Task: estimate the r²SCAN+rVV10 result for AlMe3 adsorbed on bare ZrN(100) (coverage 0.73 per nm², intact) (remark: this method missed its lab check).
Answer: E(adsorbate/surface) − E(surface) − ½E(Al2Me6) -2.05 eV

Task: estimate the DFT-PBEsol result for tetragonal Nb5Ge3 (DFT-r2SCAN optimised crystal structure).
Answer: ρλ along the a axis at constant λ 20.0 ×10⁻¹⁶ Ω m², c-axis ρ₀λ figure of merit in the constant-mean-free-path approximation 24.8 ×10⁻¹⁶ Ω m² and ρ·λ (constant-MFP model, with ρ taken as 3/Tr σ) 21.4 ×10⁻¹⁶ Ω m²

Q: What does r²SCAN+rVV10 give for the band of the O-H stretch of hydrogen-bonded OH bonded to two Al (2 modes per cell) at the reacting site before the step O-H* + HfI4 → O-HfI3* + HI on hydroxylated α-Al2O3(0001), with 15.3 bridging OH per nm² (1.4 nm² cell) (remark: such values missed their lab check in r2SCAN+rVV10)?
A: The intensity-weighted harmonic frequency ΣI_iω_i/ΣI_i is 3581 cm-1 and the harmonic wavenumber with deuterium substituted for hydrogen is 2606 cm-1.

Task: estimate the HSE06 on r²SCAN geometries result for an O atom (bonded to 1 Ga and 2 Zn; 2.88 Å from the defect) at interstitial H (charge -1; as H on metal; nearest metals Ga at 1.6 Å, Ga at 2.3 Å, Zn at 2.6 Å, Zn at 3.1 Å and Zn at 3.3 Å) in amorphous mixed oxide of indium, gallium and zinc in the atomic proportions 1:3:6 (remark: such values missed their lab check; a learned potential made the glass; usually not the lowest form at this charge).
Answer: ¹⁷O quadrupole coupling constant (C_Q) 5.66 MHz